First-principles data

## Mg₄BaSi₃ (space group P4/mmm, #123)
r2SCAN+rVV10 results
shear modulus: 48 GPa
Young's modulus: 113 GPa

## MgSi (space group P2₁/m, #11), single cadmium impurity atom
r2SCAN results
heat of solution of Cd on Mg's site: 0.50 eV
heat of solution of Cd on Mg's site at saturation: 0.50 eV
change of volume by one atom of Cd on Mg's site: 2.2 Å³

## Sn₂WTh (space group Pnma, #62), (1 0 1) surface
r2SCAN+rVV10 results
surface energy: 0.9 J/m2

## GaNi₂O₄ (space group Fd3̄m, #227), (1 0 0) surface
BEEF-vdW, on RPBE's structures results
adsorption energy of H by BEEF-vdW: -1.17 eV

## TiHf₂C₂ (space group C2/m, #12)
r2SCAN results
density: 10.14 g/cm³
energy above competing phases: 24 meV/atom
cohesive energy: 7.42 eV/atom
states at Fermi level: 0.39 per eV per atom

## HgCu₂O₄ (space group P1̄, #2)
r2SCAN results
computed least direct gap: 0.74 eV
computed band gap with spin-orbit coupling: 0.26 eV

## Bi₃Sc₄Te (space group Cmmm, #65), (2 0 1) surface
r2SCAN+rVV10 results
surface energy: 0.6 J/m2

## ordered InAs₀.₇₅P₀.₂₅ (space group Pmm2, #25), S on the As site (S_As)
a hydrogen-like model (on r2SCAN+rVV10's band mass) results
remark: a hydrogen-like estimate
defect's donor level by HSE06, below the conduction-band bottom: 0.00 eV
defect's deepest level by HSE06, from the nearer band edge: 0.00 eV

## RhZn15Sn16Sb32 (space group P-4)
HSEsol results
computed band gap: 0.0 eV

## CuPbAgTe₃ (space group P2₁/m, #11)
r2SCAN+rVV10 results
magnetic moment: 0.0 μB/atom

## W2B3 (space group Cmcm)
r2SCAN results
magnetic moment: 0.0 μB/atom

## Sb₃AsTe₆ (space group Cm, #8)
the RPA on parting layers (on PBEsol's orbitals, with r2SCAN+D4's spacing and relaxation) results
exfoliation energy by the RPA: 18.1 meV/Å²

## HoGa2 (space group P6/mmm), (10-11) surface
r2SCAN results
surface energy: 1.1 J/m2

## MoSc₆La₁₇O₃₆ (space group P1, #1)
HSE06 results
remark: the magnetic order is undecided
magnetic moment: 0.1 μB/atom

## Zr₃O (space group R32, #155)
r2SCAN+rVV10 results
elongation of the equilibrium shape: 1.05
flatness of the equilibrium shape: 1
mean surface energy of the equilibrium shape: 2.10 J/m²
formation energy of a 5 nm particle: -1.262 eV per atom
sphericity of the equilibrium shape: 0.96

## 1T-Gd₂CCl₂ (space group P3̄m1, #164)
r2SCAN+rVV10 results
bulk modulus: 40 GPa

## GaCu₂Se₃ (space group Cc, #9)
HSE06 results
volume: 22 Å³/atom

## Pb₃P₄O₁₃ (space group P1̄, #2)
HSE06 results
computed band gap: 5.4 eV

## Co₄SrO₈ (space group R3̄m, #166)
HSE06 (on a learned potential's structures, which DFT didn't relax again where its forces were small, with any size correction from that potential's own relaxations, and in HSE06's lattice) results
migration barrier for interstitial Cu along the easiest path, by HSE06: 0.677 eV

## xenotime YPO4 (space group I41/amd)
r2SCAN results
density: 4.25 g/cm³
energy above competing phases: -193 meV/atom
cohesive energy: 6.45 eV/atom
measured: density = 4.307 g/cm³ (xenotime, 298 K)

## CaScBi (space group I4/mmm)
r2SCAN+rVV10 results
elongation of the equilibrium shape: 1
flatness of the equilibrium shape: 1.483
share of the equilibrium shape on its main form of face: 52 %
mean surface energy of the equilibrium shape: 0.74 J/m²
formation energy of a 5 nm particle: -0.655 eV per atom
sphericity of the equilibrium shape: 0.88

## CuIn₈P₇F₄₈ (space group P1, #1), (1 1̄ 0) surface
r2SCAN results
remark: perhaps lowered by a distortion
surface energy: 0.1 J/m2

## Tl₂GeS₃ (space group P1̄, #2)
HSE06 results
computed least direct gap: 2.88 eV
computed band gap with spin-orbit coupling: 2.53 eV
density: 5.44 g/cm³
energy above competing phases: -6 meV/atom
measured: band gap = 2.3 eV, density = 5.66 g/cm³ (triclinic, directly measured density)

## Ga₇Te₁₀ (space group R32, #155)
r2SCAN results
electronic permittivity by r2SCAN: 8.57